DFT results

r²SCAN gives an O atom (bonded to 3 In and 1 Zn at 1.95 to 2.31 Å) in amorphous In-Ga-Zn oxide (In:Ga:Zn = 3:1:2) (defect-free, quenched sample 5) (remark: such values missed their lab check; a learned potential made the glass) a C_Q(¹⁷O) of 2.26 MHz and an asymmetry parameter of the nuclear quadrupole interaction of 0.64.
B2GP-PLYP-D3(BJ)//ωB97X-D3(BJ) predicts that the gas-phase dissociative ionization e⁻ + MeOCH2CH2OMe → CH3OCHCH2OCH3⁺ + H + 2 e⁻ (parent molecule: 1,2-dimethoxyethane) (remark: this method's mean absolute error is over its lab check's limit) has a thermodynamic energy threshold E_thr at 0 K of 10.24 eV.
rev-vdW-DF2 predicts that the Si-terminated MoSi2(10-11) slab (hexagonal bulk structure) with COH adsorbed (remark: this method missed its lab check) has a formation energy referenced to gas-phase CH4, H2O and H2 of 1.89 eV.
PBEsol ΔSCF on r2SCAN+rVV10 geometries gives an N atom (bonded to 3 C; one of 2 alike) of intact adsorbed 1,3-dimethylimidazol-2-ylidene on Si(100)-(2×1), with one Cl on each dimer atom (coverage 0.85 per nm²) (remark: not checked against measurements; a bond of the surface opens; less sure, as electrons probably drifted into a level that the hole pulls down) a core-level N 1s binding-energy shift (relative to N bonded to 3 C in gaseous IMe) of 0.82 eV.
PBEsol + Boltzmann transport with a constant mean free path predicts that SbZr2 in I4/mmm (r²SCAN geometry) (remark: the same calculation in r2SCAN missed its lab check; so anisotropic that a polycrystal's value can lie far from the mean) has an apparent carrier conc. n_Hall at 295 K (from magnitude of avg. RH) of 2.36 ×10²² cm⁻³ and a Hall mobility per nanometre of carrier mean free path (T = 295 K) of 1.70 cm² V⁻¹ s⁻¹.
r²SCAN predicts that interstitial N in InGaZnO4 in P2/m (Ga and Zn ordered in rows, charge 0, C1 but nearly Cs symmetry, local vibrational mode: the 2nd highest of 2, an asymmetric Ga-N-In stretch) has a fractional contribution of the defect's nitrogen atom to the kinetic energy of the mode of 0.85 and a kinetic energy fraction of the mode localized on a Ga neighbor at 1.91 Å from the defect N of 0.06.
r2SCAN on r2SCAN+rVV10 geometries predicts that F in place of O at the 180° domain wall on (100) in polar orthorhombic (Pca21) HfO2 (with the tetragonal pattern reversed and the polar layers in register, charge +1, defect at (0.25, 0.75, 0.25) of the non-polar parent's cell, 3-fold O site, one defect per 51 Å² of wall, wall moving with oxygen crossing the cation plane) (remark: not checked against measurements; the wall slides freely from some places; uncorrected for its images' field, which can attract the wall) has an Ea for domain-wall motion past the defect (overall, easy direction) of 0.411 eV and an overall energy barrier for the domain wall to pass the defect, harder direction of 0.413 eV.
PBEsol ΔSCF on r2SCAN+rVV10 geometries gives a C atom (bonded to 3 H, and to 3 Ru of the surface) of intact adsorbed CH3 on clean Ru(0001) surface (θ = 0.99 nm⁻²) (remark: not checked against measurements) a C 1s binding energy shift relative to C bonded to 4 H in gas-phase CH4, with the work function of the adsorbate-free surface added of -1.44 eV.
r2SCAN+rVV10//rev-vdW-DF2 gives *CH3CN + *O → *CH2CN + *OH on Cu(111) (remark: the same calculation in rev-vdW-DF2 missed its lab check; a lower minimum lies just before the saddle) an E_act vs. separately adsorbed reactants of 0.22 eV.
HSE06 ΔSCF predicts that an O atom (bonded to 1 H at 0.98 Å and 1 Si at 1.60 Å with an angle of 122°; 3.2 Å from the defect's centre; 3.9 Å into the amorphous SiO2 from the interface) at a Si dangling bond (backed by three O) with added NH2 (charge 0; 2.7 Å into the amorphous SiO2 from the interface) in a stack of SiO2 on (001) silicon (remark: atoms' shifts narrowly missed their lab check; one small model of the interface) has an O 1s core-level shift (CLS) referenced to the same atom in the defect-free cell of -0.46 eV.
r2SCAN on r2SCAN+rVV10 geometries predicts that a Cl atom (bonded to W; one of 4 alike) of gaseous tetrachlorooxotungsten (WOCl4) (molecule in isolation) has a net Bader charge of the chlorine atom in the ground state of -0.46 e and a Cl Bader charge (core-hole state, incl. hole charge) of 0.13 e.
rev-vdW-DF2 predicts that the reaction Si2* → 2 Si* on Al-terminated Al3Ti(110) (remark: not checked against measurements) has a reaction energy at infinite separation of the adsorbed species of -0.15 eV.
DD-PBE0 on HSE06 geometries gives a defect pair of a Mg dopant on a Si site and a H interstitial in β-N4Si3 (charge 0, spin 1/2, about Cs symmetry, nucleus: Si with 4 N at 1.72 to 1.74 Å, 1.74 Å from the atom with the most spin) a spin-up minus spin-down electron count in the atom's Voronoi cell of 0.001 electrons.
HSE06-D3(BJ)//r2SCAN+rVV10 predicts that the reaction SiH2(g) + H* → SiH3* (insertion in a surface bond) at a surface Si atom on H-covered Si(001)-2×1, with one Ge atom just under the site (A = 2.36 nm² per surface cell) (remark: not checked against measurements; a structure isn't fully relaxed) has a product energy referenced to the separated reactants of -3.04 eV.
B3LYP-D4/C-PCM with no outer waters gives [Fe(C2H3O2)(OH)(H2O)4]⁺(aq) (octahedral, sextet, ligand bound by 1 carboxyl O; ligand, in any protonation state: acetate) a length of the O–H bond to the most positive H atom of 0.972 Å, a ZPE of 423.5 kJ/mol and a coordination number of iron of 6.
r2SCAN+rVV10//rev-vdW-DF2 predicts that the reaction SiFI* → SiI* + F* on Ni/Si-terminated NiSi(010) (axes b < a < c) (remark: the same calculation in rev-vdW-DF2 missed its lab check; a much lower path may exist) has a reaction barrier measured from the adsorbed reactant of 1.27 eV.
ωB97M-V//ωB97X-D3(BJ) gives gaseous YCl2(OMe) (name: dichloro(methoxo)yttrium) an O 2p AO contribution to the ionized MO (vertical ionization) of 65 %, a Cl 3p AO contribution to the ionized MO (vertical ionization) of 13 %, a H 1s AO contribution to the ionized MO (vertical ionization) of 12 %, a C 2p AO contribution to the ionized MO (vertical ionization) of 6 % and a root-mean-square radius of the orbital emptied on vertical ionisation of 1.9 Å.
r2SCAN+rVV10 predicts that the reaction HfBr3* + F* + HBr(g) → HfBr4* + HF(g) at a top Hf atom (originally bonded to 6 F) on amorphous HfF4 (1.39 nm² cell) (remark: not checked against measurements; a state may be metastable; one site of one small amorphous model) has an energy change on ligand uptake of 0.91 eV.
r2SCAN+rVV10 gives the reaction B2H6 → H* + B2H5* (dissociative adsorption) on Rh(111) clean surface (A = 0.99 nm² per surface cell) (remark: not checked against measurements; other bonds change too; r2SCAN+rVV10's magnetism here may be an artefact) a product energy referenced to the separated reactants of -1.99 eV.
DD-r2SCAN gives C on O's site next to interstitial H in monoclinic HfO2 in P21/c (on the O site with 3 Hf neighbours at a mean 2.08 Å, net spin 0 μB at charge +1 and 1 μB at charge 0) (remark: it has rearranged away from the named sites; one charge is never the lowest (negative U)) a configuration-coordinate difference ΔQ between the q = +1 and q = 0 equilibrium geometries of 5.79 amu^½ Å and a largest atomic displacement between the +1 and 0 charge states of 0.78 Å.
r2SCAN+rVV10 predicts that the band of the Al-O stretch of OH bonded to two Al (the lower in wavenumber of 2 such; 2 modes per cell) at the reacting site after the step O-H* + MoOCl4 → O-MoOCl3* + HCl on hydroxylated α-Al2O3(0001) slab bearing 15.3 bridging OH per square nanometer of surface (in-plane cell area of 1.4 nm²) (remark: the product may have lower forms) has an average length of the stretching bonds of 1.803 Å and a longitudinal interatomic force constant (Cartesian IFC) of the bond of 11.6 eV/Å².
r2SCAN+rVV10 gives O adatom on clean Ti(0001) (θ = 0.84 nm⁻²) (remark: this method missed its lab check; the slab's magnetism is unchecked; the slab's magnetism is probably much exaggerated) a binding energy to the surface (negative if bound) of -8.89 eV and an adsorption energy with respect to 1/2 O2(g) of -6.06 eV.
PBEsol predicts that the band of the O-H stretch of weakly hydrogen-bonded OH bonded to Si (one mode per cell) at the reacting site before the step O-H* + GaMe3 → O-GaMe2* + CH4 on α-cristobalite SiO2(101) with 4.9 single silanols per nm² (1.6 nm² cell) has an average length of the stretching bonds of 0.985 Å.
LAK on r2SCAN geometries gives an O atom (bonded to 4 In; 3.53 Å from the defect) at an O vacancy (charge 0; the missing O was bonded to 3 In; nearest metals In at 1.7 Å, In at 2.1 Å, In at 2.1 Å, In at 3.1 Å and In at 3.6 Å) in amorphous oxide with a metal composition of In:Ga:Zn = 10:1:1 (remark: such values missed their lab check; a learned potential made the glass) a C_Q(¹⁷O) of 2.57 MHz.
r²SCAN gives InP in F-43m (sheared along [11-2] on the (111) plane with hydrostatic pressure held at 4 GPa, remaining stresses relaxed, stress and strain referenced to the hydrostatically compressed crystal) a true stress in shear at 21% strain of 3.37 GPa, a true stress in shear at 24.5% strain of 3.60 GPa, a true stress in shear at 28% strain of 3.79 GPa, a true stress in shear at 31.5% strain of 3.88 GPa, a true stress in shear at 35% strain of 3.87 GPa and a true stress in shear at 38.5% strain of 3.83 GPa.
RPBE//rev-vdW-DF2 gives the CH3C adlayer on the Si-terminated C49-TiSi2(021) surface (a < c < b) (in-plane cell area 1.36 nm²) (remark: not checked against measurements) an integral formation energy per adsorbate at 0.7 nm⁻², CH4(g)/H2(g) references of 2.07 eV, an integral formation energy per adsorbate at 3.7 nm⁻², CH4(g)/H2(g) references of 2.12 eV, an integral formation energy per adsorbate at 5.2 nm⁻², CH4(g)/H2(g) references of 2.38 eV, an integral formation energy per adsorbate at 7.4 nm⁻², CH4(g)/H2(g) references of 2.69 eV and an integral formation energy per adsorbate at 8.1 nm⁻², CH4(g)/H2(g) references of 2.92 eV.
HSE06 (partly with r2SCAN force constants) + T-matrix and Boltzmann transport predicts that an As dopant on an Al site in w-AlN (RTA at 300 K, 1×10²⁰ cm⁻³ defects in the -2 charge state, As displaced from the lattice site on relaxation, without phonon–carrier scattering) (remark: the same calculation in r2SCAN missed its lab check on dopants that give free carriers; the defect's scattering is probably a little low; from a small supercell, whose images affect the defect strongly) has a ν at 50% cumulative κL of 3.9 THz and a MFP below which phonons contribute 50% of the lattice thermal conductivity of 61 nm.
PBEsol gives wurtzite Al0.75Sc0.25N with Y on 8.33% of the cation sites ((0001) film at -3% biaxial strain, one quasi-random Al32Sc12Y4N48 cell, single domain) (remark: not checked against measurements) an e33 of 1.69 C m⁻², an e31 of -0.80 C m⁻², an e15 of -0.54 C m⁻² and an effective thin-film piezoelectric coefficient e31,f of -1.65 C m⁻².
r²SCAN predicts that an O atom (bonded to 2 Ga and 1 Zn; 2.86 Å from the defect) at interstitial H (charge -1; as H on metal; nearest metals Ga at 1.6 Å, Ga at 2.4 Å, In at 2.4 Å, Zn at 2.5 Å and Zn at 3.2 Å) in amorphous In-Ga-Zn oxide (In:Ga:Zn = 1:1:2) (remark: not checked against measurements; a learned potential made the glass; usually not the lowest form at this charge; without the cell's charged background, about 0.2 eV higher per unit of positive charge; with the core hole its sign may differ) has an initial-state O 1s core-level binding energy shift relative to the O average in the defect-free film of -0.42 eV and an initial-state ΔBE(O 1s) vs. the same atom without the defect of -0.12 eV.
rev-vdW-DF2 gives the sublimation reaction 2 PbBr2(s) → Pb2Br4(g) (chain structure, space group Pnma, 4 formula units per primitive cell) (remark: this method missed its lab check on differences between like compounds; probably too high, as the crystal has no thermal expansion or disorder; the crystal's vibrations may need more k-points) a solid-to-vapor entropy change at 1 bar and 298 K of 212 J/(mol K).
PBE0-D3(BJ)//ωB97X-D3(BJ) predicts that the gas-phase reaction e + MoSCl3 → MoSCl2 + Cl⁺ + 2e (remark: not checked against measurements) has a thermodynamic energy threshold E_thr at 0 K of 16.36 eV.
scalar-relativistic r2SCAN predicts that an isolated neutral Be–B atom pair (spin treatment: unrestricted, state: lowest found) has a net number of unpaired spins at a separation of 1.2 Å of 3, a net number of unpaired spins at a separation of 1.3 Å of 3, a net number of unpaired spins at a separation of 1.4 Å of 3 and a net number of unpaired spins at a separation of 1.5 Å of 3.